zinc-blende Si$_{0.5}$Ge$_{0.5}$, $\mathrm{Ir_{Si}}$ center, ordered compound, not a random alloy, M$_{tot}$(q = 0) = 1 μB, M$_{tot}$(q = -1) = 0 μB by DD-r2SCAN (remark: the same atoms are lower as another defect; the spin is unsure; such barriers missed their lab check, and real ones can be far lower) → Marcus electron-capture barrier, q = 0 0.01 eV, nonradiative hole capture barrier in the Marcus approximation, charge state -1 before capture 0.72 eV
a-GaZnO (Ga:Zn = 5:1), Ga atom (with a share of the trapped electrons; neighbours O at 1.89, 1.93 and 2.00 Å; nearest metal Zn at 2.45 Å; 3.59 Å from the defect) at interstitial H (charge -1; as a hydroxyl; nearest metals Ga at 2.3 Å, Ga at 2.6 Å, Ga at 2.7 Å, Zn at 3.0 Å and Ga at 3.2 Å) by r2SCAN (remark: a learned potential made the glass; metals trap two of the electrons; includes a lasting rearrangement of the glass) → number of s electrons gained within the atom's sphere on introducing the defect 0.13
cubic BAs (F-43m), vanadium (V, which isn't a vacancy) on B's site, net spin 2 μB at charge 0 and 3 μB at charge -1, in a metastable form at charge -1 by HISS (remark: from an extrapolated curve; such barriers missed their lab check, and real ones can be far lower) → classical barrier to electron trapping by the defect in charge state 0, from configuration-coordinate curves 0.07 eV
polar orthorhombic (Pca21) HfO$_{2}$ with Al on 3.12% of the cation sites and P on 3.12% of the cation sites, stress-free, Hf$_{30}$AlPO$_{64}$ SQS supercell, one configuration by HSE06 (remark: not checked against measurements; a more distorted form of the stress-free polar phase is lower) → calculated E$_{g}$ (counting any defect levels) 6.00 eV
baddeleyite-type hafnia, $\mathrm{Sn_{Hf}}$–$\mathrm{C_{O}}$, 3-coordinate O site, mean O–Hf bond length 2.08 Å, spin-only moments 2 μB (charge 0) and 1 μB (charge -1), charge -1 in a higher-lying local minimum by r2SCAN (remark: one charge is never the lowest (negative U); the spin is unsure; such values missed their lab check) → PL FWHM (0 K, electron capture, initial charge 0) 0.51 eV
Co diffusion along the Σ27 (115)[1-10] symmetric tilt grain boundary in fcc Cu by RPBE (remark: the same calculation in r2SCAN missed its lab check; may depend on the cell's width) → migration activation energy E$_{m}$ of interstitial(cy) Co parallel to [55-2] 0.71 eV
a-InZnO (In:Zn = 1:1), O atom (bonded to 1 In and 3 Zn; 2.99 Å from the defect) at an O vacancy holding two H (charge +2; as one H on metal and a hydroxyl; the missing O was bonded to 2 In and 2 Zn; nearest metals Zn at 1.9 Å, In at 2.1 Å, Zn at 2.6 Å, In at 3.0 Å and In at 3.6 Å) by HSE06 on r2SCAN geometries (remark: such values missed their lab check; a learned potential made the glass; the sign means little, as η is near 1) → C_Q (e²qQ/h) of ¹⁷O -2.55 MHz
Si$_{3}$N$_{4}$ on polar GaN surfaces, N atom (bonded to 3 Si at 1.69 to 1.83 Å; 2.6 Å from the defect's centre; 5.1 Å into the amorphous Si3N4 from the interface at the Ga face (0001) of GaN) at an N dangling bond (backed by two Si) (charge 0; spin moment 1 μB; 3.3 Å into the amorphous Si3N4 from the interface at the Ga face (0001) of GaN) in a stack by HSE06 (remark: one small model of the interface) → ground-state N partial charge from intrinsic atomic orbitals -1.08 e
SnO (stannous oxide) (No. 129), cleavage fracture on (001) planes, PbO-type (litharge) structure, cleavage plane between layers 2.48 Å apart, Sn outermost on each side by r2SCAN+rVV10 → decohesion stress at 0.15 Å opening without atomic relaxation 1.04 GPa, decohesion stress at 0.3 Å opening without atomic relaxation 1.68 GPa, decohesion stress at 0.45 Å opening without atomic relaxation 1.99 GPa, decohesion stress at 0.6 Å opening without atomic relaxation 2.08 GPa, decohesion stress at 0.8 Å opening without atomic relaxation 2.13 GPa, decohesion stress at 1.05 Å opening without atomic relaxation 1.91 GPa
parallel MoS$_{2}$ bilayer whose stacking order changes from AbA BcB to AbA CaC as one layer slides over the other, P$_{⊥}$ = 0.5 GPa, sites bottom → top, anions uppercase by optB86b-vdW (remark: not checked against measurements; this method probably binds layers somewhat too strongly) → activation energy for interlayer sliding 18.50 meV per unit cell, sliding barrier per area ΔE/A 2.138 meV/Å^2
a-InGaO (In:Ga = 1:5), O atom (bonded to 1 In and 2 Ga; 3.31 Å from the defect) at an O vacancy with one H 3.2 Å away (charge -1; as H on metal; the missing O was bonded to 3 Ga; the metals nearest to the vacant site are Ga at 1.6 Å, In at 1.8 Å, Ga at 2.1 Å, Ga at 3.1 Å and Ga at 3.4 Å) by r2SCAN (remark: not checked against measurements; a learned potential made the glass; metals trap two of the electrons, and in HSE06 such forms are almost never as stable as charge +1; without the cell's charged background, about 0.2 eV higher per unit of positive charge; with the core hole its sign may differ) → initial-state chemical shift of the O 1s binding energy from its mean in the defect-free film 0.21 eV, initial-state O 1s core-level shift (CLS) from the same atom's binding energy in the pristine structure -0.14 eV
AlOs (No. 221), $\mathrm{Mo_{Os}}$ center by PBEsol on r2SCAN geometries (remark: not checked against measurements) → heat of solution of molybdenum (references: bulk Mo and bulk Os) 0.81 eV
bare Pt(111), ordered monolayer of the alkyne C12H5F17 (R-C≡CH → RCC* + ½ H2, R = 1H,1H,2H,2H-perfluorodecyl), 2.5 molecules per nm², 1 per cell by BEEF-vdW on rev-vdW-DF2 geometries (remark: this kind of calculation missed its lab check; such changes were mostly too negative) → ΔΦ -0.53 eV
pristine (0001) facet of α-phase Al$_{2}$O$_{3}$, Cl atom (bonded to Nb; Cl-Nb 2.44 Å) of intact adsorbed NbCl5, surface concentration Γ = 0.73 nm⁻² by r2SCAN on r2SCAN+rVV10 geometries (remark: at best metastable, as a reacted form is lower) → ground-state QTAIM charge of Cl -0.50 e
a-InZnO (In:Zn = 1:2), In atom (neighbours O at 2.08, 2.10, 2.11 and 2.16 Å; H at 1.83 Å; nearest metal Zn at 2.85 Å; 1.83 Å from the defect) at interstitial H (charge -1; as H on metal; nearest metals In at 1.8 Å, Zn at 1.9 Å, Zn at 2.1 Å, In at 2.9 Å and In at 2.9 Å) by HSE06 on r2SCAN geometries (remark: such values missed their lab check, which had only other elements; a learned potential made the glass; usually not the lowest form at this charge) → indium-115 quadrupolar coupling C_Q 251 MHz, quadrupolar asymmetry parameter η$_{Q}$ 0.29
gaseous Y(OH), name: hydroxoyttrium by binary-encounter-Bethe (BEB) theory on G0W0 levels//ωB97X-D3(BJ) (remark: not checked against measurements) → total electron ionization (EI) cross-section maximum 8.68 Å², position of the maximum in the electron ionisation cross-section 50 eV
amorphous multicomponent oxide with In, Ga and Zn cations in a mole ratio of 1:3:6, O atom (bonded to 1 Ga and 3 Zn; to 1 Ga and 2 Zn without the defect; 2.61 Å from the defect) at an O vacancy (charge +2; the missing O was bonded to 1 In and 3 Zn; nearest metals Zn at 2.2 Å, Zn at 2.2 Å, Zn at 2.3 Å, In at 2.4 Å and Zn at 3.0 Å) by r2SCAN (remark: such values missed their lab check; a learned potential made the glass; includes a lasting rearrangement of the glass; the sign means little, as η is near 1) → C_Q (e²qQ/h) of ¹⁷O -3.88 MHz, quadrupolar asymmetry parameter η$_{Q}$ 0.91
amorphous InGaZnO4, one Ne atom, at one cell's lowest site, centred 2.15 Å from the nearest atom of the undisturbed glass, closest contact Ne to O 2.40 Å, at rest by r2SCAN+rVV10 (remark: a learned potential made the glass) → rigid-host harmonic ω$_{max}$ of the guest 300 cm⁻¹, 2nd highest harmonic frequency of the guest (host atoms fixed) 200 cm⁻¹, 3rd highest harmonic frequency of the guest (host atoms fixed) 90 cm⁻¹
perovskite polymorph of LaLuO$_{3}$, epitaxial (111) film, +2% in-plane biaxial strain, P21/c symmetry by r2SCAN+rVV10 (remark: not checked against measurements; 4f levels left out) → oxygen character of the valence-band-edge states 0.88, lutetium character of the valence-band-edge states 0.07, lanthanum character of the valence-band-edge states 0.05, fractional contribution of lanthanum to the conduction band edge 0.72, fractional contribution of lutetium to the conduction band edge 0.26
interstitial Ga in amorphous LaAlO$_{3}$, lowest-energy site per supercell, averaged over supercells by HSE06 on r2SCAN geometries (remark: not checked against measurements; a learned potential made the glass; charge or spin leaves the guest in some cells) → (+/0) donor level above the valence band 4.37 eV
Mo(PhEt)2 adsorbed on Mo(110) precovered with 9.1 H per nm², 1.75 nm² cell, PhEt: ethylbenzene by rev-vdW-DF2 (remark: this method missed its lab check on clean surfaces) → coverage-induced change in adsorption energy from the clean surface (positive if weaker) 0.25 eV
fluorinated bixbyite In2O3(111), with 3.4 F per nm², ligand transfer F* + GaCl3 → Cl* + GaFCl2, which hands Cl to a top In atom (originally bonded to 3 O and 3 F), 1.78 nm² cell by ωB97M-V//r2SCAN+rVV10 (remark: not checked against measurements) → reaction energy at infinite separation of both reactants and products -0.06 eV, energy of reaction from the isolated reactants to the adsorbed products, without desorption -2.37 eV, desorption energy (E$_{des}$) of the gas-phase product 2.31 eV
vacancy on the Si site near the SiO$_{2}$-on-4H-SiC(1-100) interface, in 4H-SiC at 0.2 Å from interface 2, a (3C, 1O)-coordinated site by HSE06 (remark: one site in one model) → total spin magnetic moment (q = -2) 2 Bohr magnetons, minimum carbon–carbon separation across the vacancy in the -2 charge state 3.27 Å, highest Hirshfeld atomic spin density, on C, q = -2 0.58 Bohr magnetons
SiH2Cl2 adsorbed on bare anatase TiO2(001), coverage 0.78 per nm², intact by HSE06-D3//r2SCAN+rVV10 (remark: not checked against measurements; partly dissociated, with a bond stretched by over 18%; the real surface's reconstruction is left out; the surface is metastable, as it has a lower form; at best metastable, as a reacted form is lower in r2SCAN+rVV10) → adsorption energy E$_{ads}$ (negative = exothermic) -2.21 eV
reaction of adsorbed H$_{2}$ with adsorbed Cl to give adsorbed HCl and adsorbed H on the (100) surface of HfN terminated by both Hf and N by harmonic transition-state theory on optB88-vdW//rev-vdW-DF2 (remark: the same calculation in rev-vdW-DF2 missed its lab check on barriers; freeing the products takes more than this barrier; the path's real top is probably higher; probably too high; only an estimate, as no saddle converged; a reactant or product has no intact minimum) → log₁₀(k$_{1}$/s⁻¹), forward step, per site with θ = 1 for each adsorbed reactant, T = 200 °C -7.0, log₁₀(k$_{1}$/s⁻¹), forward step, per site with θ = 1 for each adsorbed reactant, T = 300 °C -3.6, log₁₀(k$_{1}$/s⁻¹), forward step, per site with θ = 1 for each adsorbed reactant, T = 400 °C -1.2
aqueous conversion of [Pb(C3H4N2)2(H2O)4]²⁺ (distorted pentagonal pyramidal, singlet, ligand bound by 2 ring N, protonated at ring N ×2) to [Pb(C3H4N2)2(H2O)2]²⁺ (seesaw, singlet, ligand bound by 2 ring N, protonated at ring N ×2), balanced by liquid water; ligand, in any protonation state: pyrazole by r2SCAN-D4/SMD//B3LYP-D4 with no outer waters (remark: not checked against measurements) → standard free energy change ΔG° at 25 °C -7.5 kJ/mol
molybdenum substituted for nickel at the (101) twin boundary in MnP-structured NiSi, number of solute atoms per unit GB area = 0.99 nm⁻² by RPBE (remark: not checked against measurements; a lower structure may exist) → ΔE$_{seg}$, most stable site, referenced to the like site in bulk NiSi (negative for binding) -0.06 eV
rhombohedral perovskite LAO, $\mathrm{Gd_{Al}}$ center by HSE06 → ZPL position for electron capture by a center of charge +1 5.07 eV, Franck–Condon shift for electron capture at charge +1 1.40 eV, mean phonon energy ħω for electron capture at q = +1 62 meV, HR factor S, lower limit (e⁻ capture, charge state +1) 22.4, classical CC-diagram barrier to nonradiative electron trapping by a defect of charge +1 2.40 eV, PL band maximum ħω_max for radiative capture of a CBM electron in charge state +1 3.67 eV
zinc-blende indium(III) phosphide, $\mathrm{Va_{P}}$–$\mathrm{Cd_{In}}$, charge +2, atom: Cd with 3 P at 2.48 Å, part of the defect by HSE06 ΔSCF on r2SCAN geometries (remark: such values missed their lab check, which had only other elements; one k-point can split like atoms by about 0.3 eV) → Cd 3d core-level shift with respect to Cd_In in the -1 charge state 1.33 eV
sinoite (disilicon dinitride oxide), $\mathrm{C_{N}}$–$\mathrm{C_{N}}$, charge 0, spin 1, about C1 symmetry, nucleus: O with 2 Si at 1.62 Å, 2.77 Å from the atom with the most spin by HSE06 → principal component of A(¹⁷O) with the smallest absolute value -10.6 MHz, intermediate-magnitude principal value of the ¹⁷O hyperfine tensor -13.0 MHz, oxygen-17 hyperfine interaction tensor eigenvalue farthest from zero -15.4 MHz, core spin-polarisation contribution to A$_{iso}$(¹⁷O) 1.48 MHz
ZrCl$_{4}$ on cubic (zinc-blende) ZnS(110) precovered with one H$_{2}$S per top Zn site, of which one third is dissociated as SH + H, adsorbed without dissociation, 0.82/nm² by r2SCAN+rVV10 (remark: at best metastable, as a reacted form is lower in r2SCAN+rVV10) → total Bader charge summed over the adsorbate atoms, net of nuclear charge -0.08 e, adsorbate-induced shift of the vacuum level 0.71 eV
a-InZnO (In:Zn = 5:1), In atom (bonded to 4 O; 2.97 Å from the defect) at an O vacancy (charge +2; the missing O was bonded to 3 In; nearest metals In at 1.9 Å, In at 2.1 Å, In at 3.0 Å, In at 3.6 Å and In at 3.7 Å) by r2SCAN (remark: such values missed their lab check, which had only other elements; a learned potential made the glass; includes a lasting rearrangement of the glass) → indium-115 quadrupolar coupling C_Q -184 MHz, quadrupolar asymmetry parameter η$_{Q}$ 0.85